Simulation summary

B1 ZnO | RPBE | formation energy per atom -1.2 eV atom⁻¹ [experiment: ZnO (zincite, P63mc): formation enthalpy -83.7 kcal/mol (298 K)]
TaNbN2 in P-6m2 | DFT (LDA) (remark: doubtful: it includes the strain energy of another functional's geometry) | formation energy per atom -1.5 eV atom⁻¹
CdSnO2 in I4mm, no. 107 | LAK (remark: doubtful: it includes the strain energy of another functional's geometry) | formation energy per atom -1.5 eV atom⁻¹
Li2Zn2GaSb in R3m | vdW-DF | formation energy per atom -0.3 eV atom⁻¹
KYNiO3 in Imm2, no. 44 | revPBE (remark: doubtful: it includes the strain energy of another functional's geometry) | formation energy per atom -1.8 eV atom⁻¹
HfZrSi2O8 in C2/m, no. 12 | DFT-PBE | formation energy per atom -2.9 eV atom⁻¹
ZnBiS in Pnma | LAK (remark: doubtful: it includes the strain energy of another functional's geometry) | formation energy per atom -0.4 eV atom⁻¹
Na2SnPbI6 in P4/mmm, no. 123 | DFT-PBEsol | formation energy per atom -0.8 eV atom⁻¹
ZrV3Si8 in C222 | DFT-PBE (remark: doubtful: it includes the strain energy of another functional's geometry) | formation energy per atom -0.4 eV atom⁻¹
FeGa4 in Im-3m, no. 229 | DFT-r2SCAN (remark: doubtful: it includes the strain energy of another functional's geometry) | formation energy per atom 0.0 eV atom⁻¹
AgMnF4 in P-43m, no. 215 | revPBE (remark: doubtful: it includes the strain energy of another functional's geometry) | formation energy per atom -1.8 eV atom⁻¹
SnSi2C3 in P3m1, no. 156 | r²SCAN+rVV10 | formation energy per atom 0.6 eV atom⁻¹
LuCoSn in Pnma | DFT-PBE | formation energy per atom -0.5 eV atom⁻¹
TaW3S2Se6 in Pm, no. 6 | PBE+D3(BJ) | formation energy per atom -0.7 eV atom⁻¹
NaBiTi2O6 in P4mm, no. 99 | DFT-PBE (remark: doubtful: it includes the strain energy of another functional's geometry) | formation energy per atom -2.4 eV atom⁻¹
WReS2Se2 in P-6m2, no. 187 | SCAN (remark: doubtful: it includes the strain energy of another functional's geometry) | formation energy per atom -0.4 eV atom⁻¹